DFT results

crystal & system & functional & remark & band position (harmonic approximation) [1/cm] \\
\hline
hydroxylated α-cristobalite SiO$_{2}$(101) (single silanols, 4.9 OH/nm²) & band of the symmetric Si-O stretch of O bonded to two Si (mixed with the symmetric Si-C stretch of CH3 bonded to Si; motion of the slab's own bonds; one mode per cell) at the reacting site after the step O-H* + SiMe2(NMe2)2 → O-SiMe2(NMe2)* + HNMe2, 1.6 nm² cell & r2SCAN+rVV10 & such values missed their lab check in r2SCAN+rVV10; the product may have lower forms; less sure, as it couples to atoms that were held & 725 \\